Calculated properties

AuBa6Ni in P-31c by hybrid DFT (HSE06) → E_form -0.20 eV atom⁻¹
GeMgO3 in P4mm by SCAN (remark: doubtful: it includes the strain energy of another functional's geometry) → E_form -2.09 eV atom⁻¹; vs measured: GeMgO3 (phase not stated): formation enthalpy = -1208.3 kJ/mol (298 K)
Br2I4In2Zr in C2/m by DFT (r2SCAN) → E_form -1.13 eV atom⁻¹
Cu2IrMn3Si6 in C2/m by AM05 (remark: doubtful: it includes the strain energy of another functional's geometry) → E_form -0.30 eV atom⁻¹
Bi2Ca4O in I4/mmm by vdW-DF-C09 → E_form -1.74 eV atom⁻¹
NbSn2Te8Ti in P3m1 by DFT (r2SCAN) (remark: doubtful: it includes the strain energy of another functional's geometry) → E_form -0.35 eV atom⁻¹
GaMgPt2 in Fm-3m by DFT (r2SCAN) → E_form -0.75 eV atom⁻¹
Cd2MgO4Sn in Imm2 by mBEEF (remark: doubtful: it includes the strain energy of another functional's geometry) → E_form -1.39 eV atom⁻¹
Pb2Si13Sn in P-42m by DFT (PBEsol) → E_form 0.19 eV atom⁻¹
Al3CoCu2LiScTa in Pm by BEEF-vdW → E_form -0.22 eV atom⁻¹
Hg8Pt in I4/mmm by hybrid DFT (HSE06) → E_form 0.10 eV atom⁻¹
CsWSO6 in P312 by mBEEF (remark: doubtful: it includes the strain energy of another functional's geometry) → E_form -1.62 eV atom⁻¹
CdMgTe6Zn4 in Cm by DFT (r2SCAN) → E_form -0.64 eV atom⁻¹
Mg6O8Sn in Fm-3m by hybrid DFT (HSE06) → E_form -2.57 eV atom⁻¹
Cu2Ag6In in Immm by hybrid DFT (HSE06) → E_form 0.02 eV atom⁻¹
PtS8Sn2Zr in C2/m by PET-OMAD-S (machine-learned potential) → E_form -0.67 eV atom⁻¹
AuCoNi8V2 in P-4m2 by DFT (PBEsol) → E_form -0.03 eV atom⁻¹
Ga2Mn2Y in I4/mmm by DFT (PBEsol) (remark: not the ground state) → E_form -0.27 eV atom⁻¹
AgAs2Ca2Cu in P-6m2 by DFT (LDA) (remark: doubtful: it includes the strain energy of another functional's geometry) → E_form -0.79 eV atom⁻¹
CaMnO8STe in P3m1 by DFT (PBEsol) → E_form -1.55 eV atom⁻¹
IrV7 in Im-3m by DFT (r2SCAN) → E_form -0.30 eV atom⁻¹
Sc3Rh2Pt in P4/mmm by DFT (LDA) → E_form -1.09 eV atom⁻¹
AuHfNi4 in F-43m by SevenNet-l3i5 (machine-learned potential) → E_form -0.43 eV atom⁻¹
C2SiTi4Zn in P-6m2 by r2SCAN+SOC → E_form -0.78 eV atom⁻¹
Ba2N in R-3m by PET-OMAD-S (machine-learned potential) (remark: doubtful: it includes the strain energy of another functional's geometry) → E_form -0.50 eV atom⁻¹
ScPt5 in P6/mmm by DFT (PBEsol) → E_form -0.47 eV atom⁻¹
AsRhZr in P4/nmm by DFT (LDA) (remark: doubtful: it includes the strain energy of another functional's geometry) → E_form -0.46 eV atom⁻¹
Hg3Mg2Si4Sr2Zn in Cm, Cm configuration, 50% heteroatomic pairs by DFT (PBEsol) → E_form -0.24 eV atom⁻¹
CrLaO4 in I41/a, FM state by DFT (r2SCAN) → E_form -2.80 eV atom⁻¹
Ca2Pd3AgSn4 in P-4m2 by MACE-MPA-0 (machine-learned potential) → E_form -0.58 eV atom⁻¹
Ba2O8Pb4Ti in I4/mmm by LAK → E_form -2.08 eV atom⁻¹
GeLi2S3SeSr in Cm by DFT (LDA) (remark: doubtful: it includes the strain energy of another functional's geometry) → E_form -1.30 eV atom⁻¹